Computed values

(010)-oriented SrYCuSe3 surface [#11], 8.1-Å-thick slab
functional: HSE06 hybrid DFT
electron affinity: 2.83 eV

Sb4STe5 [C2/m], sheet, 2 layers
functional: PBEsol+D3(BJ)
electron affinity: 4.26 eV

AsSe2, 2D form
functional: DFT-LDA
electron affinity: 4.41 eV

NaC [Immm], (010) surface, 8.1 Å film
functional: HSE06 hybrid DFT
electron affinity: 1.64 eV

CdHgTe2, (001) film, about 12 Å thick (on the ordered crystal's own axes), with Se for the outermost Te
functional: HSE06 hybrid DFT
electron affinity: 3.92 eV

(001)-oriented GaMoO4F surface [#129], 8.0-Å-thick slab
functional: r2SCAN meta-GGA
electron affinity: 4.82 eV

(100)-oriented Na3AuO2 surface [#136], 14.5-Å-thick slab
functional: GGA-PBEsol
electron affinity: 2.01 eV

(10-10)-oriented Cs2SrMnBr6 surface [#164], 6.7-Å-thick slab
functional: r2SCAN meta-GGA
electron affinity: 2.17 eV